Calculated properties

compound	symmetry	system	theory	ionization energy [eV]
P3N5 (triphosphorus pentanitride)	P2_1/c, no. 14	(100)-oriented surface	r2SCAN	6.67